Computed values

1. MoW2Re (space group Ama2): SevenNet-0 (machine-learned potential) bulk modulus B 347 GPa
2. SrPbNb2O6 (space group Fm-3m, #225): MACE-MPA-0 (machine-learned potential) bulk modulus B 171 GPa
3. ZrTa5C6 (space group P-3m1): PET-OMat-S (machine-learned potential) bulk modulus B 292 GPa
4. Pb8C6SnGe (space group F-43m): MACE-MPA-0 (machine-learned potential) bulk modulus B 63 GPa
5. MnNiZn2 (space group P4/mmm, #123): PET-OMat-S (machine-learned potential) bulk modulus B 117 GPa
6. GaBAsN (space group Cm): DFT (PBEsol) bulk modulus B 144 GPa
7. ordered Sc0.8In0.2N (space group I4/m, #87): PET-OMAD-S (machine-learned potential) bulk modulus B 197 GPa
8. ordered AlSb0.25As0.75 (space group P-43m, #215): PET-OMat-S (machine-learned potential) bulk modulus B 62 GPa
9. Zr2N2ClBr (space group R3m, #160): PBE+D3(BJ) bulk modulus B 53 GPa
10. In2AlGaPAs3 (space group Pmm2): DFT (PBEsol) bulk modulus B 66 GPa
11. ZrSnS4 (space group P2/m, #10): PBE+D3(BJ) bulk modulus B 34 GPa
12. Nb3W (space group Fm-3m): DFT (PBE) bulk modulus B 200 GPa
13. ScAlO3 (space group R3c, #161): rigid-ion Morse (force field) bulk modulus B 212 GPa; vs experimental value: ScAlO3 (orthorhombic perovskite, Pnma): bulk modulus 232 GPa (298 K)
14. YScTa2O8 (space group P2): DFT (PBE) bulk modulus B 149 GPa
15. CoAg3 (space group Pm-3m, #221): DFT (PBE) (remark: not the ground state) bulk modulus B 97 GPa
16. HfZr2Ti2N5 (space group Immm, #71): PET-MAD-S 1.6 (machine-learned potential) bulk modulus B 226 GPa